With DFT-PBE, we obtain for a (110) surface slab of RuFe intermetallic (around 8 Å in thickness) a lattice constant a of 2.960 Å, a b of 4.186 Å, an average nearest-neighbour interatomic distance of 2.533 Å and a thickness between the outermost atoms of 6.579 Å. Calculations on a neutral selenium-on-sulfur antisite defect (Se_S) (site 4 of 4) in W3S4Se2 (P3m1, trigonal) (36-atom cell, μ_i = μ_i(pure element)) with PBE+D3(BJ) yield an E_form of 0.58 eV. Calculations on BiGaO3 (C2/m) with MACE-MPA-0+D3(BJ) (machine-learned potential) yield a formation enthalpy of -1.63 eV atom⁻¹. With DFT (LDA), we obtain for gallium incorporated on the silicon sublattice (Ga_Si) (4-fold site) in ordered SnGe0.5Si1.5N4 (Imm2, orthorhombic) (substitution level 1/6) (remark: doubtful: it includes the strain energy of another functional's geometry) an energy of substitution of 2.05 eV. With rev-vdW-DF2, we obtain for the (001) face of palladium nickel silicide (PdNiSi2) (P21/m, monoclinic) (17.5-Å-thick slab) a work function Φ of 4.79 eV. Calculations on the (100) face of tantalum niobium carbide (Ta2NbC3) (C2/m, monoclinic) (13.3-Å-thick slab) with DFT-PBEsol yield a work function Φ of 3.68 eV. Calculations on a sheet of ZrTiSe4 (P2/m) (2 layers) with PBE+D3(BJ) (remark: doubtful) yield a D(E) averaged from about 0.2 eV below to about 0.2 eV above E_F of 0.165 states/eV per atom. With DFT-PBE, we obtain for the (001) lutetium orthotantalate surface (P2/c, monoclinic) (5.2-Å-thick slab) a VBM depth below vacuum of 6.76 eV. Calculations on the (11-20) surface of In2NP (P3m1) (7.8 Å film) with DFT-PBE yield an electron affinity (EA) of 4.61 eV. Calculations on Mg2SnSiN4 (I-4) with PET-OMat-S (machine-learned potential) yield a compression modulus of 141 GPa. With DFT (LDA), we obtain for KRb2Bi intermetallic (F-43m, cubic) a hole effective mass (harmonic mean over directions) of 0.707 m_0, an arithmetic mean of the Voigt and Reuss shear moduli of 7.71 GPa, a modulus of elasticity (Hill average) of 19.58 GPa, a highest phonon frequency at q = 0 for the cell used in the calculation of 104.2 cm-1 and a Voigt-Reuss-Hill Poisson ratio ν_VRH of 0.269. Calculations on the (10-11) surface of ilmenite-type ZnTiO3 (R-3) (8.4 Å film) with DFT-HSE06 yield a VBM depth below vacuum of 7.80 eV. Calculations on the (10-11) surface of ilmenite-type NaNbO3 (R-3) (17.9 Å film) with DFT-PBE yield an average nearest-neighbour interatomic distance of 1.980 Å, a separation of the film's two opposite outermost atomic planes of 17.38 Å and a minimum atomic pair distance r_min of 1.774 Å. Calculations on the (010) surface of FeCoB2 (Amm2) (5.7 Å film) with DFT-PBE yield an average nearest-neighbour interatomic distance of 1.923 Å, a separation of the film's two opposite outermost atomic planes of 4.263 Å and a minimum atomic pair distance r_min of 1.769 Å. With LAK, we obtain for iron incorporated on the aluminum sublattice (Fe_Al) (site 2 of 4) in ordered AlSe0.75S0.25 (P3m1, trigonal) (substitution level 1/16) a largest atomic spin magnetic moment of 3.660 μ_B. Calculations on the (11-20) face of MnFeNi intermetallic (P3m1, trigonal) (3.6-Å-thick slab) with DFT-PBE (remark: doubtful: it includes the strain energy of another functional's geometry) yield an E_surf of 2.80 J/m².